Calculated properties

With GAM, we obtain for Y2Au2In (P4/mbm) a density of states within about 0.4 eV of the Fermi energy of 0.646 states/eV per atom.